Calculated properties

hydrogen-terminated Si(111) surface with one H atom bonded to each topmost Si, reaction Si-H* + ZrCl4 → Si-ZrCl3* + HCl (ligand exchange on a hydrogen-ended surface), A_cell = 1.15 nm² by transition-state theory on rev-vdW-DF2//r2SCAN+rVV10 (remark: not checked against measurements) -> log10 k for the surface reaction of the adsorbed reactant (k in s⁻¹, 300 °C) -3.9, log10 k for the surface reaction of the adsorbed reactant (k in s⁻¹, 400 °C) -1.5
otherwise clean Si(001)-2×1, with its top layer of Ge, reaction SiCl2* → SiCl* + Cl* (decomposition of an adsorbed fragment; the group's Cl moves to a surface Ge atom that is two bonds from its site) bridging the two atoms of one dimer (Ge and Ge), 2.36 nm² cell by transition-state theory on r2SCAN+rVV10 (remark: this method missed its lab check on barriers) -> common logarithm of the reaction rate constant over the barrier (s⁻¹) at T = 400 °C 5.9, common logarithm of the reaction rate constant over the barrier (s⁻¹) at T = 600 °C 7.4, common logarithm of the reaction rate constant over the barrier (s⁻¹) at T = 800 °C 8.3, common logarithm of the reaction rate constant over the barrier (s⁻¹) at T = 1000 °C 9.0
amorphous SiO₂ surface bearing 4.1 OH groups per nm², reaction O-H* + SiMe3Cl → O-SiMe2Cl* + CH4 (first ligand exchange), in-plane supercell area 1.45 nm² by transition-state theory on ωB97M-V//r2SCAN+rVV10 (remark: r2SCAN+rVV10 missed its lab check on barriers; one patch of a glass that a learned potential made) -> log10 k (s⁻¹) for barrier crossing from the adsorbed state, 300 °C -6.7, log10 k (s⁻¹) for barrier crossing from the adsorbed state, 400 °C -4.0